Calculated properties

Crystal, Symmetry, Method, Valence-band separation E_v1 − E_v2 [eV]
PbAsO2Cl, P212121, DFT-r2SCAN, 0.00